DFT results

| Crystal | Symmetry | Functional | E_form [eV atom⁻¹] |
|---|---|---|---|
| tetragonal TiTaRe₂ | P4mm, tetragonal | DFT (PBE) | -0.21 |